DFT results

Calculations on Al2CTe [#122] with r²SCAN with spin–orbit coupling yield a valence split off energy of 0.41 eV, a valence spin splitting of 0.00 meV and a conduction spin splitting of 0.00 meV.